Formula	Symmetry	Theory	Remark	Energy relative to the P-3m1 ordering [meV atom⁻¹]
hexagonal MnFe	P6mm, No. 183	HSE06	doubtful: it includes the strain energy of another functional's geometry	-1742
monoclinic ZrSi3S8	C2/m, No. 12	HISS	doubtful: it includes the strain energy of another functional's geometry	-0.232
trigonal Ni2AuCuSn4	P312, No. 149	HSE06	doubtful: it includes the strain energy of another functional's geometry	8.398
trigonal Pd2AuCuSn4	P312, No. 149	HSE06	doubtful: it includes the strain energy of another functional's geometry	9.365